{"formula": "alpha-aluminium oxide", "sg": "No. 167", "case": "aluminum-site germanium, total magnetic moment 1 μB for q = -2 and 0 μB for q = -3", "xc": "DD-r²SCAN", "remark": "one charge is never the lowest (negative U); such values missed their lab check", "relaxation energy (charge -2, from the geometry of charge -3) [eV]": 1.70, "relaxation energy (charge -3, from the geometry of charge -2) [eV]": 1.85}
{"formula": "magnesia", "case": "magnesium-site gallium, total magnetic moment 0 μB for q = +1 and 1 μB for q = 0", "xc": "DD-r²SCAN", "remark": "one charge is never the lowest (negative U); such values missed their lab check", "relaxation energy (charge +1, from the geometry of charge 0) [eV]": 2.02, "Huang Rhys factor (charge +1, from the geometry of charge 0)": 27, "effective phonon energy (charge +1, along the +1/0 configuration coordinate) [meV]": 73, "effective phonon energy (charge 0, along the +1/0 configuration coordinate) [meV]": 67, "emission width at 0 K (hole capture at charge 0) [eV]": 0.89}
{"formula": "4H-silicon carbide", "case": "carbon-site sulfur complexed with interstitial carbon, quasi-cubic (k) C site, total magnetic moment 1 μB for q = +3 and 0 μB for q = +2, metastable configuration for q = +2", "xc": "HSE06 hybrid DFT", "remark": "the pair isn't bound at some charges; such values missed their lab check", "relaxation energy (charge +3, from the geometry of charge +2) [eV]": 0.80, "Huang Rhys factor (charge +3, from the geometry of charge +2)": 21, "effective phonon energy (charge +3, along the +3/+2 configuration coordinate) [meV]": 35, "relaxation energy (charge +2, from the geometry of charge +3) [eV]": 0.68, "Huang Rhys factor (charge +2, from the geometry of charge +3)": 13, "effective phonon energy (charge +2, along the +3/+2 configuration coordinate) [meV]": 50}
{"formula": "InGaZnO4", "sg": "P2/m", "case": "Sn on Ga's site next to a vacancy of Ga, with its cations ordered, net spin 1 μB at charge -1 and 0 μB at charge -2", "xc": "HISS", "remark": "one charge is never the lowest (negative U); such values missed their lab check", "relaxation energy (charge -1, from the geometry of charge -2) [eV]": 1.17, "Huang Rhys factor (charge -1, from the geometry of charge -2)": 41, "effective phonon energy (charge -1, along the -1/-2 configuration coordinate) [meV]": 24, "relaxation energy (charge -2, from the geometry of charge -1) [eV]": 1.44, "Huang Rhys factor (charge -2, from the geometry of charge -1)": 43, "effective phonon energy (charge -2, along the -1/-2 configuration coordinate) [meV]": 30}
{"formula": "silicon", "case": "platinum substitutional complexed with the fluorine interstitial, total magnetic moment 0 μB for q = +1 and 1 μB for q = 0, metastable configuration at q = +1", "xc": "HSE06 hybrid DFT", "remark": "such values missed their lab check", "relaxation energy (charge +1, from the geometry of charge 0) [eV]": 0.12, "Huang Rhys factor (charge +1, from the geometry of charge 0)": 6.1, "effective phonon energy (charge +1, along the +1/0 configuration coordinate) [meV]": 20, "relaxation energy (charge 0, from the geometry of charge +1) [eV]": 0.12, "Huang Rhys factor (charge 0, from the geometry of charge +1)": 6.1, "effective phonon energy (charge 0, along the +1/0 configuration coordinate) [meV]": 19}
{"formula": "m-zirconium oxide", "case": "zirconium-site bismuth, total magnetic moment 0 μB for q = +1 and 1 μB for q = 0", "xc": "HSE06 hybrid DFT", "remark": "one charge is never the lowest (negative U); such values missed their lab check", "relaxation energy (charge +1, from the geometry of charge 0) [eV]": 1.03, "Huang Rhys factor (charge +1, from the geometry of charge 0)": 17, "effective phonon energy (charge +1, along the +1/0 configuration coordinate) [meV]": 56, "relaxation energy (charge 0, from the geometry of charge +1) [eV]": 1.13, "Huang Rhys factor (charge 0, from the geometry of charge +1)": 19, "effective phonon energy (charge 0, along the +1/0 configuration coordinate) [meV]": 54}
{"formula": "monoclinic hafnium dioxide", "sg": "No. 14", "case": "oxygen-site sulfur complexed with an oxygen-site vacancy, O sites: CN = 3 to Hf, d_avg = 2.08 Å, and CN = 3 to Hf, d_avg = 2.08 Å, M = 0 μB (q = +2), 1 μB (q = +1), metastable at q = +1", "xc": "HISS", "remark": "it has rearranged away from the named sites; such values missed their lab check", "relaxation energy (charge +2, from the geometry of charge +1) [eV]": 1.28, "Huang Rhys factor (charge +2, from the geometry of charge +1)": 49, "effective phonon energy (charge +2, along the +2/+1 configuration coordinate) [meV]": 22, "relaxation energy (charge +1, from the geometry of charge +2) [eV]": 1.07, "Huang Rhys factor (charge +1, from the geometry of charge +2)": 41, "effective phonon energy (charge +1, along the +2/+1 configuration coordinate) [meV]": 21}
{"formula": "aluminum arsenide", "case": "aluminum-site cobalt, total magnetic moment 2 μB for q = 0 and 3 μB for q = -1", "xc": "r2SCAN meta-GGA", "remark": "from an extrapolated curve; such values missed their lab check", "relaxation energy (charge 0, from the geometry of charge -1) [eV]": 0.08, "Huang Rhys factor (charge 0, from the geometry of charge -1)": 4.4}